- C$_8$H$_7$CoN$_3$O$_2$S$_2$ in #2: r2SCAN+rVV10 electron effective mass along [1$\bar{1}$0] 29 m_0
- Pt$_3$TaTi$_2$ in #74: r²SCAN Drude plasma energy ħΩ_p 5.12 eV, rms band velocity at the Fermi level 5.04 ×10⁵ m/s, resistivity–mean free path product (ρλ) 10.3 ×10⁻¹⁶ Ω m², smallest principal plasma frequency 4.37 eV, highest plasma frequency ω$_p$ in any direction 6.01 eV, resistivity scaling figure of merit ρλ for the best axis 8.05 ×10⁻¹⁶ Ω m²
- FeMoNiPt in #119: r²SCAN n(Mo 4d) per atom summed over filled states 5.4, DOS-weighted average of E − E$_F$ over occupied Mo 4d states -3.16 eV, n(Fe 3d) per atom summed over filled states 6.6, DOS-weighted average of E − E$_F$ over occupied Fe 3d states -3.21 eV, n(Ni 3d) per atom summed over filled states 8.8, DOS-weighted average of E − E$_F$ over occupied Ni 3d states -2.34 eV
- C$_3$GaHf$_4$ in #194: r²SCAN density of states at the Fermi level 0.15 per eV per atom